1. Ca2Ag2ZnNi7 (space group Pm): r2SCAN density 7.590 g/cm3, average distance from each atom to its closest neighbor 2.575 Å, length of lattice vector a 4.925 Å, b 4.925 Å, length of lattice vector c 6.964 Å, lattice parameter β (conventional cell) 90.13 °
2. Nb$_3$W$_2$ (space group No. 139): r2SCAN density 12.60 g/cm3, average distance from each atom to its closest neighbor 2.785 Å, length of lattice vector a 3.238 Å, length of lattice vector c 16.25 Å, average first-shell bond length around the Nb site 2.960 Å
3. Ce$_2$CuO$_4$ (space group No. 139): PBEsol density 7.495 g/cm3, average distance from each atom to its closest neighbor 2.170 Å, length of lattice vector a 3.919 Å, length of lattice vector c 11.77 Å, average distance from the Ce site to its 4 nearest neighbors 2.327 Å
4. GaNaTe2 (space group P-4m2): r2SCAN density 4.224 g/cm3, average distance from each atom to its closest neighbor 2.749 Å, length of lattice vector a 4.290 Å, length of lattice vector c 7.431 Å, average distance from the Na site to its 4 nearest neighbors 3.043 Å
5. MgBe$_3$Se$_4$ (space group No. 215), (001)-plane biaxial strain: +3%: HSE06 density 3.857 g/cm3, average distance from each atom to its closest neighbor 2.315 Å, shortest Be nearest-neighbour distance 2.283 Å, distance from Be to its farthest first-shell neighbor 2.301 Å, strain perpendicular to the (001) plane -2.988 %
6. Rh2AgCu3 (space group P4/mmm): r2SCAN density 10.48 g/cm3, average distance from each atom to its closest neighbor 2.614 Å, length of lattice vector a 2.720 Å, length of lattice vector c 10.80 Å, average distance from the Rh site to its 12 nearest neighbors 2.636 Å
7. NbSCl$_2$ (space group No. 5): HSE06+D3 density 3.411 g/cm3, average distance from each atom to its closest neighbor 2.304 Å, length of lattice vector a 12.03 Å, b 4.958 Å, length of lattice vector c 6.684 Å, lattice parameter β (conventional cell) 106.8 °
8. Mn$_2$C (space group No. 58): r2SCAN density 6.354 g/cm3, average distance from each atom to its closest neighbor 1.974 Å, length of lattice vector a 4.612 Å, b 4.719 Å, length of lattice vector c 2.927 Å, average distance from the Mn site to its 3 nearest neighbors 1.976 Å
9. CuPTe3 (space group Cmc21): PBEsol density 6.167 g/cm3, average distance from each atom to its closest neighbor 2.619 Å, length of lattice vector a 4.133 Å, b 18.21 Å, length of lattice vector c 6.830 Å, average distance from the P site to its 6 nearest neighbors 2.813 Å
10. HfSiGe$_2$O$_8$ (space group No. 12), C2/m chemical order, 33% hetero-pairs: HSE06 density 6.835 g/cm3, average distance from each atom to its closest neighbor 1.844 Å, length of lattice vector a 12.60 Å, b 5.808 Å, length of lattice vector c 8.948 Å, lattice parameter β (conventional cell) 134.6 °
11. cubic RbNiF3 (space group Pm-3m): r2SCAN density 4.995 g/cm3, average distance from each atom to its closest neighbor 2.198 Å, length of lattice vector a 4.059 Å, average distance from the Rb site to its 12 nearest neighbors 2.870 Å [measured: a = 4.077 Å (cubic perovskite, metastable high-pressure phase); RbNiF3 (6H, P63/mmc): density 4.74 g/cm³ (powder, X-ray density, X-ray diffraction)]
12. cubic Hf$_3$N$_4$, (110)-plane biaxial strain: +3%: HSE06 density 12.56 g/cm3, average distance from each atom to its closest neighbor 2.165 Å, shortest Hf nearest-neighbour distance 2.161 Å, distance from Hf to its farthest first-shell neighbor 2.625 Å, strain perpendicular to the (110) plane -1.714 % [measured: unstrained Hf3N4 (cubic (c-Hf3N4), I-43d): density 13.06 g/cm³]
13. SnGeS3 (space group P-31m): r²SCAN+rVV10 density 4.161 g/cm3, average distance from each atom to its closest neighbor 2.330 Å, length of lattice vector a 6.389 Å, length of lattice vector c 6.491 Å, average first-shell bond length around the S site 2.220 Å [measured: SnGeS3 (monoclinic, P21/c): density 3.879 g/cm³ (calculated from X-ray cell)]
14. In$_8$PAs$_4$Sb$_3$ (space group No. 160): r2SCAN density 5.472 g/cm3, average distance from each atom to its closest neighbor 2.673 Å, length of lattice vector a 4.421 Å, length of lattice vector c 86.82 Å, average distance from the In site to its 4 nearest neighbors 2.711 Å
15. CdBeTiSe$_4$ (space group No. 82): r2SCAN density 4.511 g/cm3, average distance from each atom to its closest neighbor 2.329 Å, length of lattice vector a 5.793 Å, length of lattice vector c 10.64 Å, average distance from the Be site to its 4 nearest neighbors 2.249 Å
16. In$_6$NP$_4$As (space group No. 156): r2SCAN density 5.116 g/cm3, average distance from each atom to its closest neighbor 2.465 Å, length of lattice vector a 4.094 Å, length of lattice vector c 20.16 Å, average first-shell bond length around the In site 2.513 Å
17. Pd$_2$AuSn (space group No. 47): r2SCAN density 12.96 g/cm3, average distance from each atom to its closest neighbor 2.838 Å, length of lattice vector a 4.020 Å, b 8.146 Å, length of lattice vector c 8.267 Å, average distance from the Au site to its 12 nearest neighbors 2.897 Å
18. ScCr$_4$C$_4$ (space group No. 87): PBEsol density 5.596 g/cm3, average distance from each atom to its closest neighbor 1.943 Å, length of lattice vector a 7.697 Å, length of lattice vector c 3.015 Å, average distance from the Sc site to its 8 nearest neighbors 2.464 Å
19. Sn7S3SeTe3 (space group R3m): r2SCAN density 5.768 g/cm3, average distance from each atom to its closest neighbor 2.918 Å, length of lattice vector a 4.289 Å, length of lattice vector c 75.31 Å, average distance from the Sn site to its 6 nearest neighbors 3.067 Å
20. Mg$_2$MnIBr$_5$ (space group No. 8), (010)-layered antiferromagnetic order: r²SCAN+rVV10 density 4.143 g/cm3, average distance from each atom to its closest neighbor 2.684 Å
21. C$_{18}$H$_{10}$Br$_2$O$_2$S$_2$ (space group No. 14): r²SCAN+D3(BJ) density 2.036 g/cm3, average distance from each atom to its closest neighbor 1.275 Å, length of lattice vector a 4.828 Å, b 16.06 Å, length of lattice vector c 10.24 Å, lattice parameter β (conventional cell) 97.83 °
22. LiHF$_2$ (space group No. 166): PBEsol density 2.253 g/cm3, average distance from each atom to its closest neighbor 1.362 Å, length of lattice vector a 2.986 Å, length of lattice vector c 13.16 Å, average distance from the Li site to its 6 nearest neighbors 2.018 Å [measured: density 2.22 g/cm³, a = 3.003, c = 13.186 Å (CsCl2I type)]
23. KAlSnPbO$_6$ (space group No. 146): HSE06 density 6.448 g/cm3, average distance from each atom to its closest neighbor 2.020 Å, length of lattice vector a 5.413 Å, length of lattice vector c 14.86 Å, average distance from the K site to its 6 nearest neighbors 2.631 Å
24. TiSiC$_2$ (space group No. 160), R3m chemical order, 38% hetero-pairs: r2SCAN density 3.543 g/cm3, average distance from each atom to its closest neighbor 1.933 Å, length of lattice vector a 3.184 Å, length of lattice vector c 64.04 Å